DFT results

| compound | space group | case | functional | work function φ [eV] |
|---|---|---|---|---|
| La6P5S | C2/m | (010) surface, 12.6 Å film | HSE | 2.89 |
| tetragonal Sr2MgZn | #123 | (110) face, d_slab = 5.5 Å | DFT-LDA | 2.79 |
| YbIr | - | (110)-oriented film, t ≈ 12 Å, outermost Ir atoms replaced with Ag | r²SCAN+SOC | 3.39 |
| V8Mo4Cr | C2/m | (001) surface, 9.1 Å film | HSE03 | 3.79 |
| tetragonal Nb5Se4 | #87 | (110) face, d_slab = 13.9 Å | HSE03 | 3.75 |
| tetragonal ScFeSi | #129 | (100) face, d_slab = 7.8 Å | GGA-PBEsol | 4.11 |
| tetragonal Ti5Ru3 | #123 | (110) face, d_slab = 8.6 Å | DFT-LDA | 4.11 |
| rhombohedral Ni3Se2 | R32 | (10-10) surface, 5.1 Å film | HSE | 5.14 |